First-principles data

Formula, Space group, Functional, Calculated minimum direct band gap [eV]
ZrTi3Ni4In2Sb2, C2, DFT (r2SCAN), 0.533